r2SCAN with HSE06 band edges run on B-Ta2O5 (space group C2/c), Ru in an interstitial position, in the growth limit that most favours this defect (remark: further charges may be stable) finished: energy of formation for net charge +4 with the electron chemical potential at the VBM = -8.23 eV, energy of formation for net charge +3 with the electron chemical potential at the VBM = -6.38 eV, energy of formation for net charge +2 with the electron chemical potential at the VBM = -4.23 eV, energy of formation for net charge +1 with the electron chemical potential at the VBM = -0.32 eV, energy of formation for net charge 0 with the electron chemical potential at the VBM = 3.71 eV
r2SCAN+rVV10 with HSE06 band edges run on Rb2Mg5As4 (space group Cmcm), Cu at the Mg position, 8g site at (0.14, 0.37, 0.25), under growth conditions most favorable to the defect (remark: further charges may be stable) finished: energy of formation for net charge 0 with the electron chemical potential at the VBM = 0.94 eV, energy of formation for net charge -1 with the electron chemical potential at the VBM = 1.72 eV
r²SCAN run on Sr3CuPtO6 (space group C2/c), (001) surface, ending in half a plane of O over half a plane of Pt, O, half a plane of O and Sr, from the bulk band edges finished: EA = 3.57 eV
HSE run on BaNbSbO6 (space group P-31c), Si at the Sb position finished: donor level (+1/0) above Ev = 1.35 eV, donor level (+1/0) below Ec = 2.85 eV, acceptor level (0/-1) above Ev = 1.44 eV, acceptor level (0/-1) below Ec = 2.76 eV
r2SCAN+U run on BiCoSeO6(10-12) slab (space group P-31c), terminated by 3 O over O finished: E − E_VBM of occupied surface states = 0.57 eV, directionally averaged tensile surface stress = 0.6 N/m
r²SCAN run on Tb2Rh3Sn5(010) slab (space group Cmc21), terminated by Sn over Rh and Sn finished: WF = 4.52 eV
r2SCAN+rVV10 run on defect chalcopyrite ZnIn2Te4(103) slab, terminated by a half layer of In over Te finished: mean surface excess energy per unit area = 0.57 J/m^2, half the trace of the mean surface stress tensor (tensile positive) = 0.2 N/m
r²SCAN run on Lu5Ru2O12 (space group C2/m), (001) surface, ending in half a plane of Ru over 2 O finished: computed E_gap at the surface = 0.00 eV
HSE run on monoclinic ZrO2, Y–Ge defect pair (Y_Zr–Ge_Zr) finished: pairing energy (Fermi level in the middle of the gap, positive means attraction) = 0.30 eV, pairing energy (Fermi level at the conduction band minimum, positive means attraction) = -0.22 eV, pairing energy (neutral pair from neutral constituents, positive means attraction) = 0.72 eV
r²SCAN run on MnAlxMg1−xGe (x = 0.5) (space group P4/nmm), statistically disordered mixed crystal finished: mixing energy per atom (ΔE_mix) = 41.3 meV/atom, interaction parameter of mixing Ω_mix = 0.495 eV per shared site, net magnetic spin moment μ_spin = 0.00 μB/atom, calculated density = 5.10 g/cm³, unit-cell volume increase over the Vegard value = 2.9 %
r2SCAN with HSE06 band edges run on Cs2SO4 (space group Pnma), O vacancy, site 4c at 0.44 0.25 0.59 (remark: further charges may be stable; From another starting structure this defect rearranged the whole cell, so a lower form exists, its energies are upper limits, and its levels may be wrong) finished: donor level (+1/0) above Ev = 1.85 eV, donor level (+1/0) below Ec = 5.17 eV
r²SCAN run on Cu2In2SeS3(110) slab (space group C2), terminated by Cu over S and, on the other side, terminated by Se over In finished: mean surface excess energy per unit area = 0.48 J/m^2, half the trace of the mean surface stress tensor (tensile positive) = 0.1 N/m
r²SCAN run on tetragonal AgGaS2, neutral S vacancy, S-rich regime finished: energy of formation with atoms fixed at their unrelaxed positions = 3.69 eV, Δμ_tot = 0.0 μ_B
r2SCAN with HSE06 band edges run on Ga4SnS7 (space group Pc), Sn vacancy (remark: further charges may be stable) finished: ZPL position for electron capture by a center of charge -1 = 1.99 eV, relaxation energy for electron capture in charge state -1 = 0.53 eV, average phonon energy for electron capture in charge state -1 = 30 meV, lower limit on the Huang–Rhys factor for electron capture by a center of charge -1 = 18.0, classical activation energy for non-radiative electron capture by a centre of charge -1 = 1.00 eV, peak photon energy emitted if electron capture by the -1 charge state is radiative = 1.46 eV
r²SCAN run on Y2Cr2C3 (space group C2/m), (100) surface, ending in C over Y and, on the other side, ending in Y over Cr finished: mean surface excess energy per unit area = 2.07 J/m^2, half the trace of the mean surface stress tensor (tensile positive) = 0.4 N/m
r2SCAN with HSE06 band edges run on Ga3AlO6 (space group P-1), Mg at the Ga position, Wyck. 2i, x/a = 0.08, y/b = 0.32, z/c = 0.19 (remark: further charges may be stable) finished: spectral width of the emission at T = 300 K (e⁻ capture, initial q = 0) = 0.70 eV